bare 4H-SiC(11-20), S atom (in C2H5S; bonded to C, and to Si of the surface) of reacted EtSH (split into C2H5S (on Si) and H (on C)), coverage 0.93 per nm²
functional: r2SCAN on r2SCAN+rVV10 geometries
remark: other products may be lower
atoms-in-molecules (AIM) charge on S in the ground state: -0.69 e
S Bader charge (core-hole state, incl. hole charge): -0.38 e
increase in the adsorbate's Bader electron population with the core hole (an overestimate of the charge transfer): 0.29

cubic Ru (Fm-3m), sulfur replacing ruthenium at the intrinsic stacking fault on the (111) plane
functional: r2SCAN (VASP)
Bader charge of S at the site nearest the fault plane: -0.5 e
d<sub>min</sub>(S–Ru) at the site closest to the fault plane: 2.364 Å
distance of the S atom from its nominal position when occupying the site nearest the fault plane: 0.37 Å
Bader charge of S far from the fault: -0.5 e
minimum S–Ru distance far from the fault plane: 2.403 Å
off-center displacement of S far from the fault: 0.47 Å